At the r2SCAN meta-GGA level, SrZrO3 (Pnma) (+1% biaxial strain in the (100) plane) shows an E(ε) − E(0) of 2.581 meV/atom and an average in-plane stress (tensile positive) of 2.931 GPa.
According to PET-OMat-S+D3(BJ) (machine-learned potential), Ba2MgF6 (I4/mmm) (+1.5% shear strain between [001] and [100]) has an E(ε) − E(0) of 0.373 meV/atom and a shear stress of 0.526 GPa.
According to EAM (force field), FePd₆Ni₂ (Fmmm) (biaxially strained by +2.4% in the (001) plane) has an E(ε) − E(0) of 6.117 meV/atom and an average in-plane stress (tensile positive) of 2.721 GPa.
According to DFT (PBEsol), Hf₂Ti₂MoIr₃ (I4̄m2) (biaxially strained by +0.5% in the (001) plane) has an E(ε) − E(0) of 0.912 meV/atom and an average in-plane stress (tensile positive) of 1.921 GPa.
At the SCAN level, GeSiO4 (P-421m) (+1.6% biaxial strain in the (001) plane) shows an E(ε) − E(0) of 5.605 meV/atom and an average in-plane stress (tensile positive) of 6.964 GPa.
According to DFT (PBEsol), SrPb₄Se₄S (Immm) (biaxially strained by -2% in the (100) plane) has an E(ε) − E(0) of 7.509 meV/atom and an average in-plane stress (tensile positive) of -2.157 GPa.
According to CHGNet 0.3.0 (machine-learned potential), Cu₄O₃ (I4₁/amd) (biaxially strained by -2.4% in the (110) plane) has an E(ε) − E(0) of 2.674 meV/atom and an average in-plane stress (tensile positive) of -1.378 GPa.
At the vdW-DF2 level, ordered Na₀.₂₅Li₀.₇₅AuBr₂ (R3̄m) (biaxially strained by +1.2% in the (0001) plane) shows an E(ε) − E(0) of 0.785 meV/atom and an average in-plane stress (tensile positive) of 0.324 GPa.
According to PET-MAD-S 1.6 (machine-learned potential), inverse spinel Mg₂TiO₄ (Imma) (biaxially strained by -1.5% in the (001) plane) has an E(ε) − E(0) of 3.330 meV/atom and an average in-plane stress (tensile positive) of -3.385 GPa.
At the PET-MAD-S 1.6 (machine-learned potential) level, Pd₂AuMg (P4₂/mmc) (+1% [110] uniaxial strain) shows an E(ε) − E(0) of 0.480 meV/atom and a uniaxial stress σ (positive in tension) of 0.957 GPa.
At the MACE-MPA-0 (machine-learned potential) level, a nanosheet of ordered As₂S₁.₅Te₁.₅ (under an in-plane biaxial strain of +3%) shows an E(ε) − E(0) of 5.814 meV/atom and an average in-plane stress σ2D (+ tensile, − compressive) of 1.034 N/m.
At the CHGNet 0.3.0 (machine-learned potential) level, CeCoGeH (P4/nmm) (biaxially strained by -1.6% in the (110) plane) (remark: doubtful: it relaxed to a cell whose proportions differ from the given one's by over 8%) shows an E(ε) − E(0) of 2.505 meV/atom and an average in-plane stress (tensile positive) of -1.726 GPa.